Simulation summary

## Ag2PdPt [R-3m, rhombohedral]
r2SCAN results
magnetization M: 0.0 μB/atom

## Mg9W12(OH)2S24I4Cl12 [P3]
r2SCAN results
magnetization M: 0.0 μB/atom

## C4CuHf2N2Ta3 [R-3m, rhombohedral]
r2SCAN results
magnetization M: 0.0 μB/atom

## V3C [Cmcm]
r2SCAN results
magnetization M: 0.0 μB/atom

## Ba3Bi4Br6I6Sr9 [C2, monoclinic]
HSE06 results
magnetization M: 0.0 μB/atom

## Cs3BiO3 [P213]
r2SCAN+rVV10 results
magnetization M: 0.0 μB/atom

## K2PdTl2 [Cmce, orthorhombic]
optB86b-vdW results
magnetization M: 0.0 μB/atom

## CuLiSe4Y2 [P2/m, monoclinic]
r2SCAN results
magnetization M: 0.0 μB/atom

## Mg4MnNbN6 [C2]
r2SCAN results
magnetization M: 0.2 μB/atom

## SO3 [I-42d]
r2SCAN results
magnetization M: 0.0 μB/atom

## Ag4Al3MgO8 [R-3m, rhombohedral]
r2SCAN results
remark: the magnetic order is undecided
magnetization M: 0.1 μB/atom

## Rb31BaLaTi7O32 [P1]
r2SCANh results
magnetization M: 0.0 μB/atom

## BaRuGe [P4/nmm]
r2SCAN+rVV10 results
magnetization M: 0.0 μB/atom

## Ba2BiRhO5 [Cmcm]
HSEsol results
magnetization M: 0.0 μB/atom

## Mg2N2Zn [I4/mmm, tetragonal]
r2SCAN results
magnetization M: 0.0 μB/atom

## Bi12Hg2Pd4Pt11Te2 [R-3m, rhombohedral]
r2SCAN+rVV10 results
magnetization M: 0.0 μB/atom

## F8NbNi [P2/c, monoclinic]
r2SCAN+rVV10 results
remark: the magnetic order is undecided
magnetization M: 0.1 μB/atom

## BaSrCaH2S2 [I4mm]
r2SCAN results
magnetization M: 0.0 μB/atom

## BHfHg2 [P-3m1, trigonal]
r2SCAN results
magnetization M: 0.0 μB/atom

## Bi2NaTa4Ti2 [I4/mmm, tetragonal]
r2SCAN results
magnetization M: 0.0 μB/atom

## Nb2SiTe4 [P2_1/c, monoclinic]
r2SCAN results
magnetization M: 0.0 μB/atom

## La3O7V [Pnma, orthorhombic]
r2SCAN results
magnetization M: 0.0 μB/atom

## Ca2SnSrTe4 [I4/mmm, tetragonal]
r2SCAN results
magnetization M: 0.0 μB/atom

## La11S4Se12 [P-4, tetragonal]
PBEsol results
magnetization M: 0.0 μB/atom

## RbVF4 [P-62m]
r2SCAN+U results
magnetization M: 0.0 μB/atom

## HO3P2 [P1, triclinic]
r2SCAN results
magnetization M: 0.0 μB/atom

## Co3Ir [P2/m]
r2SCAN results
magnetization M: 1.5 μB/atom

## Tl2Ba3Mo3Re2O20 [I41/a]
r2SCAN results
magnetization M: 0.0 μB/atom

## Au2N4Ti5 [R-3m, rhombohedral]
r2SCAN results
magnetization M: 0.0 μB/atom

## Hf7Hg6Ti2 [P-3c1, trigonal]
r2SCAN results
remark: the magnetic order is undecided
magnetization M: 0.0 μB/atom

## CdS8Sn4 [F-43m, cubic]
r2SCAN+U results
magnetization M: 0.0 μB/atom

## EuCo2B2 [I4/mmm]
r2SCAN results
magnetization M: 0.0 μB/atom